{"formula": "the gas-phase dissociative electron attachment e⁻ + SiHBr3 → SiBr3⁻ + H", "xc": "CCSD(T)//ωB97X-D3(BJ)", "remark": "not checked against measurements", "0 K thermochemical limit for the reaction [eV]": 0.64}